Simulation summary

r2SCAN+rVV10 gives O3 adsorbed on zb-ZnS(110) with one H2S per top-layer Zn, 1/3 dissociated into SH and H (coverage 0.82 per nm², intact) (remark: at best metastable, as a reacted form is lower in r2SCAN+rVV10) a surface distortion energy of 0.11 eV, a distortion energy of the adsorbate, E_dist,ads of 0.05 eV, an adsorbate-surface interaction energy relative to the deformed fragments of -0.65 eV, a nonlocal correlation contribution to the adsorption energy (dispersion) of -0.15 eV, a ZPE change on adsorption of 0.03 eV and a highest harmonic vibrational frequency of the adsorbate of 1119 1/cm. r2SCAN+rVV10 gives MoO2Cl2 adsorbed on a bare GaP(110) slab (coverage 0.80 per nm², intact) a surface distortion energy of 0.50 eV, a distortion energy of the adsorbate, E_dist,ads of 1.13 eV, an adsorbate-surface interaction energy relative to the deformed fragments of -3.28 eV, a nonlocal correlation contribution to the adsorption energy (dispersion) of -0.39 eV, a ZPE change on adsorption of 0.01 eV and a highest harmonic vibrational frequency of the adsorbate of 894 1/cm.